An O atom (bonded to 1 In and 2 Ga; 3.52 Å from the defect) at an O vacancy holding one H (charge -1; as H on metal; the missing O was bonded to 2 In and 1 Ga; nearest metals Zn at 1.5 Å, In at 1.9 Å, Zn at 2.1 Å, Zn at 2.6 Å and Ga at 3.0 Å) in a-InGaZnO4 model prepared by cooling at 270 K/ps was studied in LAK on r2SCAN geometries (remark: such values missed their lab check; a learned potential made the glass; metals trap two of the electrons, and in HSE06 such forms are almost never as stable as charge +1; includes a lasting rearrangement of the glass), where its C_Q(¹⁷O) equals 3.01 MHz.

the reaction SiCl2CH3* → CH3* + SiCl2* on Si-terminated tetragonal WSi2(112) was studied in r2SCAN+rVV10//rev-vdW-DF2 (remark: the same calculation in rev-vdW-DF2 missed its lab check; only an estimate, as no saddle converged), where its forward barrier Ea,fwd, referenced to the adsorbed reactant equals 1.04 eV.

monolayer PtSe2 sliding on monolayer HfS2 from the antiparallel AbC AcB to the antiparallel AbC BaC configuration (site letters run upward, cations lowercase and anions uppercase, layers constrained to equal in-plane lattice constants) was studied in r2SCAN+rVV10 (remark: not checked against measurements), where its sliding barrier (out of AbC AcB stacking) equals 21.80 meV per unit cell, its sliding barrier per area (out of AbC AcB stacking) equals 1.882 meV/Å², its sliding barrier (out of AbC BaC stacking) equals 6.97 meV per unit cell and its peak interlayer shear stress (out of AbC AcB stacking) equals 381 MPa.

Within harmonic transition-state theory on RPBE//rev-vdW-DF2, the conversion of the SiCl3OC(CH3)(CHC(CH3)(O)) adsorbate to acetylacetonate and SiCl3 adspecies at the Si-terminated (011) face of IrSi (Miller indices for a unit cell with b < a < c) (acac: acetylacetonate) is found to have a common logarithm of the rate constant of the back reaction in s⁻¹ per site, at 300 °C and unit coverages of -5.9 and a log10 of the reactive sticking probability at 300 °C of -18.8.

Within DFT-r2SCAN, SiC (P63mc, hexagonal) (4H polytype, (10-10) biaxial tension, equal in-plane strains, zero stress normal to the plane) (remark: past the first instability in r2SCAN) is found to have a separation of the silicon–carbon neighbours most extended by the load when biaxially strained by 16% of 2.250 angstrom, a separation of the silicon–carbon neighbours most extended by the load when biaxially strained by 18% of 2.329 angstrom, a separation of the silicon–carbon neighbours most extended by the load when biaxially strained by 20% of 2.397 angstrom, a separation of the silicon–carbon neighbours most extended by the load when biaxially strained by 22% of 2.487 angstrom and a separation of the silicon–carbon neighbours most extended by the load when biaxially strained by 24% of 2.606 angstrom.

Within DFT-r2SCAN, polar orthorhombic (Pca21) ZrO2 with Y on 6.25% of the cation sites and F on 3.12% of the anion sites (stress-free, one quasi-random Zr30Y2O62F2 cell, lowest unconstrained path found for polarization reversal in 32 formula units) (remark: not checked against measurements; its saddle is one of uniform reversal) is found to have an activation barrier for ferroelectric switching of 40.2 meV per formula unit.

Within DFT-HSE06, a Hf atom (bonded to 7 O at 2.05 to 2.37 Å; 2.9 Å from the defect's centre; 3.1 Å into the amorphous HfO2 from the interface) at an O vacancy (charge +1; spin moment 1 μB; 1.7 Å into the amorphous HfO2 from the interface) in a stack of amorphous HfO2 film on amorphous Al2O3 (remark: one small model of the interface; includes a wider rearrangement of the stack; the carrier is trapped on other atoms nearby) is found to have a q_Hf (IAO, ground state) of 1.60 e.

The reaction O-H* + Ru(tmm)(CO)3 → O-Ru(CO)3(tmm·H)* (Ru(tmm)(CO)3 = tricarbonyl(trimethylenemethane)ruthenium) on amorphous TiO2 surface with an OH density of 4.1 nm⁻² (surface cell area 1.46 nm²) was studied in r2SCAN+rVV10 (remark: this method missed its lab check on barriers; one patch of a glass that a learned potential made), where its activation barrier relative to the adsorbed state equals 1.13 eV and its transition-state level, with the zero of energy at the separated reactants equals 0.29 eV.

Within B2GP-PLYP-D3(BJ)//ωB97X-D3(BJ), SbCl2⁺ formation from gas-phase SbCl2Br (e⁻ + SbCl2Br → SbCl2⁺ + Br + 2e⁻) (remark: not checked against measurements) is found to have a thermochemical onset at 0 K of 11.07 eV.

A pair of oxygen interstitials in Al (Fm-3m, cubic) (supercell, N_sites = 108) was studied in PBEsol on rescaled r2SCAN geometries (remark: not checked against measurements; takes r2SCAN's k-mesh correction, which is too large for this functional; only an order of magnitude, with no vibrational entropy), where its log₁₀ Keq for the pairing reaction X + Y ⇌ XY at 100 °C (dilute limit, concentrations normalized per host atom) equals 4.3 and its log₁₀ Keq for the pairing reaction X + Y ⇌ XY at 400 °C (dilute limit, concentrations normalized per host atom) equals 2.6.

the gas-phase DEA reaction HfCl(NH2)3 + e⁻ → Hf(NH2)3 + Cl⁻ was studied in ωB97M-V//ωB97X-D3(BJ) (remark: not checked against measurements), where its thermochemical onset at 0 K equals 1.97 eV.

Within DFT-PBEsol, layered hexagonal GaN (layers constrained to be planar) doped with 6.25% Ca on the cation sublattice and charge-compensated by 2.08% vacancies on the N sublattice (stress-free, Ga45Ca3N47 SQS supercell, one configuration) (remark: not checked against measurements) is found to have a ΔE vs. wurtzite (B4) of 382.1 meV per formula unit.

the aqueous cleavage of the Si-H bond of Si(SiH3)3-H (a cluster model of silicon) by HF with HCl (3 further explicit waters, etchant at 1 mol/L, its parts already together, direct path with no adduct) was studied in r2SCAN-D4/SMD//B3LYP-D4 (remark: this method missed its lab check; the change with temperature is unreliable), where its log10 of the reaction rate per bond in 1/s from the Eyring equation at 80 °C with the preassociated etchant complex at 1 M equals -3.3.

Within rev-vdW-DF2, a parallel bilayer of GaS on H-MoTe2 in AbA CaaC stacking (site letters run upward, cations lowercase and anions uppercase, layers constrained to equal in-plane lattice constants) (remark: not checked against measurements; sensitive to the choice of valence shells) is found to have an energy relative to AbA BccB stacking of 12.89 meV per unit cell and a vertical distance between the nearest atomic planes of adjacent layers of 3.350 angstrom.

MoOI2* on Si-terminated t-MoSi2(112) was studied in r2SCAN+rVV10//rev-vdW-DF2 (remark: the same calculation in rev-vdW-DF2 missed its lab check; some starts fell apart, so it may be short-lived), where its E_ads (negative if bound) equals -4.83 eV and its formation energy ΔEf with respect to solid molybdenum and gaseous HI, H2O and H2 equals -4.03 eV.

Within DFT (LDA), a 0°-aligned CdBr2-on-InSe heterobilayer in the AbbA CaB registry (site letters run upward, cations lowercase and anions uppercase, layers constrained to equal in-plane lattice constants) (remark: not checked against measurements) is found to have a VB edge position relative to E_vac on the upper side of -6.051 eV and an E_CBM − E_vac (top side) of -4.464 eV.